r²SCAN run on Mn3Pt (space group P6_3/mmc, no. 194) finished: formation energy per atom = -0.5 eV atom⁻¹
r2SCAN+rVV10 run on SnSb2Te3 (space group P-3m1, no. 164) finished: formation energy per atom = -0.1 eV atom⁻¹
r²SCAN run on V5Al2C3 (space group R-3m, no. 166) finished: formation energy per atom = -0.6 eV atom⁻¹
r2SCAN+rVV10 run on HgZn2Te3 (space group Cc) finished: formation energy per atom = -0.4 eV atom⁻¹
r²SCAN run on α″-Fe8N finished: formation energy per atom = -0.1 eV atom⁻¹; vs experimental value: Fe8N (phase not stated): formation enthalpy -11.286 kJ/mol, or -0.012997 eV/atom (298 K)
r²SCAN run on Hf2AlSi2 (space group P4/mbm, no. 127) finished: formation energy per atom = -0.6 eV atom⁻¹
r²SCAN run on SrMg2P2 (space group P-3m1) finished: formation energy per atom = -1.2 eV atom⁻¹
r²SCAN run on Zr3Pd4Bi4 (space group I-42m, no. 121) finished: formation energy per atom = -0.6 eV atom⁻¹
r²SCAN run on SrLaAu3 (space group Cmcm, no. 63) finished: formation energy per atom = -0.8 eV atom⁻¹
r²SCAN run on ScTi4N5 (space group Immm) finished: formation energy per atom = -2.0 eV atom⁻¹
r²SCAN run on α-aluminum oxide (space group R-3c, no. 167) finished: formation energy per atom = -3.3 eV atom⁻¹; vs experimental value: formation enthalpy -3.4735 eV/atom (α)
HSE run on ceria (cerium dioxide) finished: formation energy per atom = -3.5 eV atom⁻¹; vs experimental value: formation enthalpy -1088.7 kJ/mol (298 K)
r²SCAN run on FeAlSi (space group Fddd, no. 70) finished: formation energy per atom = -0.1 eV atom⁻¹
r2SCANh run on Sr2MnZrO6 (space group Fm-3m, no. 225) finished: formation energy per atom = -3.1 eV atom⁻¹
r²SCAN run on Ta3Mn7FeAl (space group P3m1, no. 156) finished: formation energy per atom = -0.1 eV atom⁻¹
r²SCAN run on BiInS2 (space group P2_1/m, no. 11) finished: formation energy per atom = -0.6 eV atom⁻¹
r²SCAN run on CaBe2Ge2-type BaPt2As2 finished: formation energy per atom = -0.8 eV atom⁻¹
LAK run on NaZnP (space group P4/nmm, no. 129) finished: formation energy per atom = -0.5 eV atom⁻¹
HSEsol run on MgZn3Se4 (space group I-42m, no. 121) finished: formation energy per atom = -1.0 eV atom⁻¹
r²SCAN run on LiAgF4 (space group C2/c, no. 15) finished: formation energy per atom = -1.9 eV atom⁻¹
r²SCAN run on TaIrBe (space group Pnma, no. 62) finished: formation energy per atom = -0.6 eV atom⁻¹
r²SCAN run on Na2Ti3O7-type lithium trititanate finished: formation energy per atom = -3.1 eV atom⁻¹
r²SCAN run on SrTe2 (space group I4/mcm, no. 140) finished: formation energy per atom = -1.3 eV atom⁻¹
r²SCAN run on Na2Mg3F8 (space group C2/m, no. 12) finished: formation energy per atom = -3.5 eV atom⁻¹